First-principles data

When GeSb₂Se₄ (R3̄m) is calculated with r2SCAN with spin–orbit coupling, the valence-band spin-splitting energy is 0.00 meV, the valence-band spin-splitting constant is 0.00 eV Å, the SOC-induced conduction-band spin splitting is 0.00 meV and the conduction band spin splitting parameter αc is 0.00 eV Å.